Calculations on a Sc_Mg center in MgO (space group #225) (charge +1, atom: Mg with 6 O at 2.07 to 2.14 Å, 3.0 Å from the defect) with r2SCAN ΔSCF (remark: such values missed their lab check, which had only other elements; the frozen core may make Mg's shifts 10 to 20% too large) yield a Mg 2p core-level shift relative to the perfect crystal of 0.45 eV, an initial-state contribution to the Mg 2p core-level shift relative to the perfect crystal of 0.47 eV and a screening contribution to the Mg 2p binding-energy shift with respect to the pristine crystal of -0.02 eV.